Computed values

We ran DFT (r2SCAN) on H interstitial in low-density amorphous InGaZnO4 (5.24 g/cm³) (number of atoms: 168, sample index: 2) (remark: a learned potential made the glass; the activation energy is too high, to judge by measurements) and found that its long-range migration barrier from the deepest site (charge +1) is 1.14 eV.